Calculated properties

Compound	Symmetry	Case	Theory	Remark	Isotropic hyperfine parameter a(⁶⁹Ga) [MHz]	Ga-69 dipolar hyperfine constant A$_{dip}$ (A∥ = A$_{iso}$ + 2A_dip) [MHz]
wurtzite GaN	P63mc	Fe on Ga's site next to Sn on Ga's site, charge +1, spin 5/2, about Cs symmetry, nucleus: Ga with 4 N at 1.95 Å, 3.18 Å from the atom with the most spin	HSE06 hybrid DFT	the isotropic part lacks core polarization	4.76	1.15